## SnSiGeC (Imm2)
DFT (r2SCAN) results
remark: doubtful: the cell and its end members may not have kept one structure
energy of mixing from SnSiGe2 and SnSiC2 in the Imm2 structure: -1.023 meV/atom

## Sn2Si2GeC3 (Cm)
PET-MAD-S 1.6 (machine-learned potential) results
remark: doubtful: the cell and its end members may not have kept one structure
energy of mixing from SnSiGe2 and SnSiC2 in the Imm2 structure: -13.06 meV/atom